Calculated properties

crystal; space group; method; result
monoclinic Pb2CdO2Br2; C2/m, No. 12; r²SCAN+rVV10 shifted to the HSE06 gap; "long-wavelength limit of the optical refractive index n_∞ 2.23; optical dielectric constant 4.95; RI at 589 nm 2.32; birefringence Δn at long wavelengths 0.064; 589 nm birefringence 0.072; reciprocal dispersive power 17"
monoclinic Co2Ni3Pt4; C2/m, No. 12; r²SCAN; DOS at the Fermi level 0.76 per eV per atom
tetragonal CaPd3P; P4/nmm, No. 129; r²SCAN; "reflection dip wavelength λ_dip 410 nm; reflectivity at the bottom of the spectral dip 44 %"
monoclinic TlSrMnCl5; C2/c, No. 15; r²SCAN+U+rVV10; "EFG V_zz (Tl) 14.0 ×10²¹ V/m²; η of the EFG at Tl 0.34; EFG V_zz (Sr) -5.69 ×10²¹ V/m²; η of the EFG at Sr 0.06; Sr NQCC (absolute value) 42.0 MHz; frequency of the uppermost Sr NQR line 6.99 MHz"
monoclinic Ag8In2Al; C2/m, No. 12; r²SCAN; "mean Ag Bader volume 19.0 Å3; mean In Bader volume 19.6 Å3; mean Al Bader volume 12.3 Å3"
monoclinic Ho4O4(BO3)Cl; P21/c, No. 14; r²SCAN; bulk modulus 119 GPa
TaNb5Ru6; Immm; r²SCAN; maximum ρλ over the transport axes 19.4 ×10⁻¹⁶ Ω m²
EuPt2As2; P4/nmm; r²SCAN; largest local spin moment inside an integration sphere 6.78 μ_B
monoclinic Ag7Zn4Al; C2/m, No. 12; r²SCAN; "ħω_p (intraband, unscreened) 8.38 eV; lowest principal unscreened plasma frequency 7.91 eV; LSPR quality factor −ε′/ε″ (λ = 633 nm) 1.3; solar absorptivity of the opaque material 19 %; VLT (10 nm film) 33 %; width of the hyperbolic region 0.00 eV"
orthorhombic Hf2PdGa; Amm2, No. 38; r²SCAN; "plasma frequency 3.85 eV; Fermi-surface rms average of v_F 3.60 ×10⁵ m/s; figure of merit ρ_0λ 12.8 ×10⁻¹⁶ Ω m²; ω_p,min 2.91 eV; largest principal plasma frequency 4.47 eV; figure of merit ρλ along the optimal transport axis 10.5 ×10⁻¹⁶ Ω m²"
monoclinic CuMg(SeO4)2; P21/c, No. 14; HSE; calculated energy gap 4.21 eV
monoclinic Sr2HfS4; P21/m, No. 11; r²SCAN+rVV10; "hole eff. mass (b direction) 0.54 m₀; hole mass m_h at 8 degrees from [10−1] 3.1 m₀; hole mass m_h at 18 degrees from [101] 4.7 m₀"
tetragonal MgFeTiO4; P4122, No. 91; r²SCAN+U; "hull distance 4 meV atom⁻¹; density ρ 4.17 g cm⁻³"
monoclinic Na5Mg2Tl4; P2/m, No. 10; r²SCAN; "ε_2 at 0.5 eV excluding the intraband (Drude) term 107; ε_2 at 0.75 eV excluding the intraband (Drude) term 42; ε_2 at 1 eV excluding the intraband (Drude) term 22; ε_2 at 1.25 eV excluding the intraband (Drude) term 17; ε_2 at 1.5 eV excluding the intraband (Drude) term 12; ε_2 at 2 eV excluding the intraband (Drude) term 9.4"
hexagonal BaZnGe; P63/mmc, No. 194; r²SCAN; "mean Ba Bader volume 28.7 Å3; mean Zn Bader volume 21.6 Å3; mean Ge Bader volume 32.6 Å3"
rhombohedral FePt2Au; R-3m, No. 166; r²SCAN; "EFG V_zz (Fe) -3.45 ×10²¹ V/m²; η of the EFG at Fe 0.00"
tetragonal TiTaIr2; P4/mmm, No. 123; r²SCAN; V/N 15.3 Å^3/atom
rhombohedral CsPuBr6; R-3m, No. 166; r²SCAN+U; VBM-referenced center of mass of the occupied Br 4p partial DOS -1.46 eV
cubic Ti3SnH; Pm-3m, No. 221; r²SCAN; "R(450 nm) 48 %; R(550 nm) 55 %; R(633 nm) 50 %; R(650 nm) 50 %"
orthorhombic Cu6Al5; Cmmm, No. 65; r²SCAN; formation energy -0.15 eV per atom
trigonal LaGaSn; P3m1, No. 156; r²SCAN; total DOS at the Fermi energy calculated with SOC 0.03 per eV per atom
monoclinic C2H8N4O3; P21/c, No. 14; HSE; calculated energy gap 6.93 eV
Ca5Si2As6; Pbam; r²SCAN; K_0 52 GPa
Zr2Fe3Sn; P63/mmc; r²SCAN; "average Zr Bader charge 1.30 e; average Fe Bader charge -0.55 e; average Sn Bader charge -0.93 e"